Computed values

rhombohedral In5GaAlN7 in R3m, no. 160, -1.5% uniaxial strain along [0001] by r²SCAN -> computed band gap 1.15 eV
AgCuCdSiTe4 in I-4, +0.8% biaxial strain in the (001) plane by HSE -> computed band gap 1.12 eV
monoclinic SrMnCl4 in P2/m, no. 10, spins parallel by HSE -> computed band gap 4.95 eV
orthorhombic Pd2ZrPb3 in Fmm2, no. 42 by HSE -> computed band gap 0.00 eV
CaPt4Ag in F-43m by MN15-L -> computed band gap 0.00 eV
cubic RhGa in P213, no. 198, +1% biaxial strain in the (001) plane by rSCAN -> computed band gap 0.00 eV
triclinic ordered PtSe0.125S0.875 in P1, no. 1, +1.6% uniaxial strain along [010] by MN12-L -> computed band gap 0.64 eV
orthorhombic Cd3MgS2Se2 in Cmmm, no. 65, +1% uniaxial strain along [010], other dimensions held by HSE -> computed band gap 0.52 eV
rhombohedral LuBiO2 in R-3m, no. 166 by HSE -> computed band gap 0.00 eV
tetragonal CoCu2Al2 in I4/mmm, no. 139 by v2-sregTM -> computed band gap 0.00 eV
monoclinic CdSnS in P21/m, no. 11 by HSE -> computed band gap 0.00 eV
monoclinic SnIBr2 in C2/m, no. 12, -3% biaxial strain in the (001) plane, other dimensions held by GW (G0W0 from r2SCAN) -> computed band gap 4.09 eV